Simulation summary

With PBEsol on HSE06 geometries, we obtain for Ga on Ti's site next to a vacancy of O in rutile TiO2 (space group P42/mnm) (charge 0, spin 1/2, about C1 symmetry, nucleus: Ti with 6 O at 1.86 to 2.03 Å, 2.83 Å from the atom with the most spin) (remark: hardly checked against measurements for such a metal; the defect's images may have set the spin's place; much of the isotropic part may be the PAW potential's error; the orbital term is left out, and may be large) an A_iso(⁴⁷Ti) of 3.88 MHz.
With r²SCAN on HSE06 geometries, we obtain for the Li-Ti pair (Li_{i}–Ti_{Hf}) in monoclinic hafnia (space group P21/c, #14) (charge -1, spin 1, about C1 symmetry, nucleus: Ti with 7 O at 2.09 to 2.38 Å and 1 Li at 2.31 Å, part of the defect and with the most spin) (remark: transition-metal guests' couplings missed their lab check; much of the isotropic part may be the PAW potential's error; the orbital term is left out, and may be large; in a test radical the isotropic part was over 25% off the all-electron value) an A_iso(⁴⁷Ti) of 19.4 MHz.